Calculated properties

La2PbCl2 [P-3m1], neutral Cl self-interstitial, 30-atom simulation cell, with respect to the elemental phases; rVV10; ΔEf: -2.44 eV
BaMg4Pd [Pmma], neutral Mg-on-Pd antisite, 24-atom cell, from the pure elements; r2SCAN+SOC (remark: doubtful: it includes the strain energy of another functional's geometry); ΔEf: 2.19 eV
MgPt3 [Pm-3m], neutral Mg-site vacancy, Pt-rich limit, 32-atom supercell; PET-OMat-S (machine-learned potential); ΔEf: 0.70 eV
BaPdP [P213], neutral C interstitial, 24-atom simulation cell, with respect to the elemental phases; r2SCAN-L (remark: doubtful: it includes the strain energy of another functional's geometry); ΔEf: 2.50 eV